Simulation summary

crystal, symmetry, theory, peak center of the strongest Raman line [cm-1], area fraction of the most intense Raman line in per cent, scattering efficiency of the strongest Raman line [×10⁻⁹ per cm per sr], Raman efficiency (total) [×10⁻⁹ per cm per sr], average high-frequency dielectric constant ε∞, observed
BaSF, C2/m, r2SCAN meta-GGA, 162, 25, 66, 270, 3.57, -
BaAgB3S6, Cc, r2SCAN meta-GGA, 135, 10, 190, 1900, 4.55, -
BaAg2GeTeS3, P1, r2SCAN+rVV10 and r2SCAN, 357, 29, 2400, 8500, 6.81, -
Al5Sb3Te3, Pmm2, r2SCAN+rVV10 and r2SCAN, 80, 52, 4500, 8500, 8.49, -
Ba3SrMg4F16, Cm, r2SCAN meta-GGA, 266, 14, 3.1, 21, 2.19, -
TiSiO4, F-43m, r2SCAN meta-GGA, 1094, 33, 47, 140, 2.46, -
HfNb3O6, R-3, r2SCAN meta-GGA, 336, 26, 2200, 8500, 6.16, -
pyrochlore Lu2Ti2O7, -, r2SCAN meta-GGA, 305, 59, 690, 1200, 5.47, -
Mg3ZnO4, R-3m, r2SCAN meta-GGA, 332, 37, 12, 33, 3.34, -
ZnHfN2, P3m1, r2SCAN meta-GGA, 500, 40, 300, 740, 7.47, -
CaGa4O7, Pmn21, r2SCAN meta-GGA, 200, 15, 49, 330, 3.09, -
Ba3SrY2Sb2O12, R3, r2SCAN meta-GGA, 756, 37, 74, 200, 3.90, -
NaAg(NO2)2, Fdd2, r2SCAN meta-GGA, 111, 26, 680, 2600, 2.82, -
InGaTe3, Cc, r2SCAN+rVV10 and r2SCAN, 107, 55, 27000, 49000, 9.61, -
Na3MoO3N, Pmn21, r2SCAN meta-GGA, 978, 45, 100, 230, 2.73, -
SrLa2Te4, I-42d, r2SCAN+rVV10 and r2SCAN, 85, 33, 1700, 5000, 9.28, -
SrAgInF6, P42nm, r2SCAN meta-GGA, 503, 34, 21, 63, 2.25, -
BaSrZrO4, I4mm, r2SCAN meta-GGA, 570, 47, 42, 89, 4.03, -
Sc2TeS2, Immm, r2SCAN+rVV10 and r2SCAN, 184, 77, 13000, 17000, 8.85, -
Mg2CdS3, Fdd2, r2SCAN meta-GGA, 83, 16, 30, 190, 4.25, -
4H-SiC, -, r2SCAN meta-GGA, 786, 36, 58, 160, 6.62, "electronic permittivity 6.56 (4H, in the basal plane)"
HfV2O7, Pa-3, r2SCAN meta-GGA, 818, 45, 690, 1600, 3.77, -
Pb3TiO5, P21, r2SCAN meta-GGA, 148, 21, 390, 1900, 5.03, -
Zn5SeS4, P3m1, r2SCAN meta-GGA, 274, 20, 13, 65, 5.57, -
Cd4ZnTe5, R3m, r2SCAN+rVV10 and r2SCAN, 109, 23, 73, 310, 7.61, -
CuAl5Se8, C2, r2SCAN meta-GGA, 138, 24, 730, 3000, 5.91, -
ABW-type RbAlSiO4, -, r2SCAN meta-GGA, 265, 26, 13, 50, 2.39, -
2H-WSe2, -, r2SCAN+rVV10 and r2SCAN, 255, 73, 2800, 3900, 11.73, -
NaH2PO4·2H2O, P212121, r2SCAN meta-GGA, 2628, 13, 32, 250, 2.16, -
CdBeO2, Pna21, r2SCAN meta-GGA, 504, 51, 300, 600, 4.15, -
monoclinic HfO2, -, r2SCAN meta-GGA, 494, 19, 91, 480, 4.54, HfO2 (phase not stated): electronic permittivity 4 (refractive index squared)
CsNa2Be6(BO3)5, C2, r2SCAN meta-GGA, 992, 32, 8.6, 27, 2.41, -